Computed values

an O vacancy with added H and F near the interface of amorphous Al2O3 on amorphous InGaZnO4 (1.2 Å into the amorphous Al2O3 from interface 1) was studied in hybrid DFT (HSE06) (remark: one site in one model; includes a wider rearrangement of the stack; a lower structure may be missing; not checked against measurements), where its passivation reaction energy (negative if exothermic) exchanging atoms with H2 molecules and F2 molecules (Fermi level at mid-gap of amorphous InGaZnO4) equals -3.99 eV and its passivation reaction energy (negative if exothermic) from HF (Fermi level at mid-gap of amorphous InGaZnO4) equals -1.09 eV.
a near-interface O vacancy with both H and F added, for a-SiO$_2$ on a-InGaZnO$_4$ (1.3 Å from interface 1 on the amorphous InGaZnO$_4$ side) was studied in DFT (r2SCAN) (remark: one site in one model; a lower structure may be missing; not checked against measurements), where its passivation reaction energy (negative if exothermic) exchanging atoms with H2 molecules and F2 molecules (Fermi level at mid-gap of amorphous InGaZnO4) equals -4.96 eV and its passivation reaction energy (negative if exothermic) from HF (Fermi level at mid-gap of amorphous InGaZnO4) equals -2.14 eV.